Simulation summary

1. hydroxylated α-Al2O3(0001), with 15.3 bridging OH per nm², surface O atom (bonded to H and 2 Al, and to Ti of the adsorbate; donating 2 H bonds to O; 0.1 Å below the adsorbate-free surface's top heavy atom) beside the adsorbed product of the step O-H* + O-TiCl3* → (O)2TiCl2* + HCl (earlier: TiCl4 binds at O-H and loses Cl as HCl), coverage 0.73 per nm²: HSE06 ΔSCF on r²SCAN+rVV10 geometries (remark: its lab check passed, but had no case like this; the product may have lower forms) O 1s XPS binding energy referred to the vacuum level of the surface before adsorption and calibrated to a single measured peak 535.97 eV, O 1s CLS relative to the substrate component 1.81 eV
2. amorphous InGaZnO4 (cooled at 270 K/ps), Ga atom (bonded to 5 O; 3.66 Å from the defect) at an O vacancy (charge 0; the missing O was bonded to 1 In and 3 Zn; nearest metals In at 1.4 Å, Zn at 1.7 Å, Zn at 2.1 Å, Zn at 2.4 Å and Ga at 3.7 Å): r²SCAN (remark: such values missed their lab check; a learned potential made the glass; the sign means little, as η is near 1) ⁷¹Ga C_Q 15.1 MHz, asymmetry parameter η of the electric field gradient tensor 0.92
3. gas-phase abstraction from ZrF4 by atomic hydrogen to form ZrF3 and HF: ωB97X-D3(BJ) S(TS) − S(separated reactants) at 298 K and 1 bar on the doublet spin surface -77.4 J/(mol K), ΔE_ZPE (doublet TS minus separated reactants) 9.2 kJ mol⁻¹
4. amorphous SiO2 with 4.1 OH/nm², gain peak (mostly the O-H stretch of OH bonded to Si) in the infrared difference spectrum (after less before, reacting groups only, field normal to the surface, 20 cm-1 line width) of the step O-H* + (O)2HfCl2* → (O)3HfCl* + HCl (earlier: HfCl4 binds at O-H and loses Cl as HCl, then the grafted group loses Cl as HCl to another O-H), computational cell 1.5 nm² in area: r²SCAN+rVV10 (remark: not checked against measurements; one small patch, and a learned potential made the glass; the product may have lower forms) integrated absorption intensity A gained per cell, as for one IR line of equal height 45 km/mol
5. the reaction CH3OH* → CH3* + OH* on Si-terminated Mo3Si(110): harmonic transition-state theory on RPBE//rev-vdW-DF2 decadic logarithm of the forward rate coefficient in s⁻¹ at 200 °C -0.8, decadic logarithm of the forward rate coefficient in s⁻¹ at 300 °C 1.7, decadic logarithm of the forward rate coefficient in s⁻¹ at 400 °C 3.4, log10 of the reverse rate constant in s⁻¹ at 300 °C, per site at unit coverages -10.8, log10 of the reactive sticking coefficient at 300 °C -14.0
6. clean Cu(111) surface, reaction Si2Cl6 → Si(SiCl3)Cl2* + Cl* at a full inhibitor layer of butanethiol (bound by BuSH → C4H9S* + ½ H2; 6.1 per nm²), less one molecule per cell,, 1.48 nm² of surface per supercell: r²SCAN+rVV10 reacting Si–Cl bond distance at the saddle point 2.22 Å, reacting Cl–Cu bond distance at the saddle point 3.23 Å
7. niobium trialuminide (NbAl3) (space group I4/mmm), (112)-oriented surface, axes: 3.8 × 3.8 × 8.6 Å: optB88-vdW//rev-vdW-DF2 (remark: not checked against measurements) γ_surf 1.73 J/m2
8. surface dissociation step CH3CHCH2N(CH3)CH3* + * → CH3N(CH3)CH2CHCH2* + H* on Ni/Si-terminated NiSi(111): harmonic transition-state theory on rev-vdW-DF2 (remark: this method missed its lab check on barriers) decadic logarithm of the forward rate coefficient in s⁻¹ at 200 °C -3.2, decadic logarithm of the forward rate coefficient in s⁻¹ at 300 °C -0.3, decadic logarithm of the forward rate coefficient in s⁻¹ at 400 °C 1.7, log10 of the reverse rate constant in s⁻¹ at 300 °C, per site at unit coverages -1.5
9. otherwise H-covered Si(111), band of the rock of GeH3 bonded to Si (mixed with the motion of the slab's own bonds; 2 modes per cell) at the reacting site after the step GeH4(g) → GeH3* + H* (at two neighbouring top atoms (bare Si and bare Si)), 1.2 nm² cell: r²SCAN+rVV10 (remark: the product may have lower forms; less sure, as it couples to atoms that were held) intensity-weighted band center in the harmonic approximation 472 cm-1, ν̃_harm with H replaced by ²H 399 cm-1
10. silicon carbide (SiC) (space group F-43m), S_C at the (111) intrinsic stacking fault, defect charge 0, its bulk site taken as zero: r²SCAN (VASP) (remark: not checked against measurements; the charge may not stay on the guest) relative defect energy ΔE at a hexagonal (h) site 0.3 Å from the fault mid-plane towards the anion-polar face 0.802 eV, site energy at 2.2 Å from the fault center toward the cation face (hexagonal stacking) 0.488 eV, relative energy of the site in a cubic-stacked layer 2.8 Å from the fault centre towards the anion-terminated face 0.562 eV, segregation energy in a cubic-stacked layer 4.7 Å from the fault centre towards the cation face 0.199 eV, segregation energy in a cubic-stacked layer 12.3 Å from the fault centre towards the cation face -0.004 eV
11. HfO2:La,Ge (antipolar Pbca, La = 12.5% of cations, Ge = 6.25% of cations, compensating V_O = 3.12% of O sites), relaxed lattice parameters and positions (zero stress), one Hf26La4Ge2O62 SQS, no configurational averaging: r²SCAN+rVV10 (remark: not checked against measurements) pseudocubic short-axis length 5.063 Å, intermediate edge length of the pseudocubic cell 5.124 Å, longest pseudocubic lattice constant 5.266 Å
12. bare TiSi2 (C54) (001), reaction Hf(NMe2)4 → Hf(NMe2)3* + NMe2* (Hf(NMe2)4 = tetrakis(dimethylamido)hafnium) at a full inhibitor layer of bis(dimethylamino)dimethylsilane (bound by SiMe2(NMe2)2 → SiC4H12N* + C2H6N*; 1.3 per nm²), less one molecule per cell,, 1.57 nm² of surface per supercell: r²SCAN+rVV10 (remark: the slab has a lower form) Bader partial charge on the reacting Si atom in the transition-state structure -0.90 e, Bader partial charge on the reacting Hf atom in the transition-state structure 2.13 e, Bader partial charge on the reacting N atom in the transition-state structure -1.21 e